{"formula": "CaAgSi₃", "sg": "I4mm", "xc": "WC", "average DOS within approximately ±0.2 eV of the Fermi level [states/eV per atom]": 0.214}
{"formula": "TaVGa", "sg": "Imma", "case": "-1% biaxial strain parallel to (100)", "xc": "r²SCAN", "average DOS within approximately ±0.2 eV of the Fermi level [states/eV per atom]": 0.662, "E_strain [meV per atom]": 3.359, "average in-plane stress (tensile positive) [GPa]": -3.698}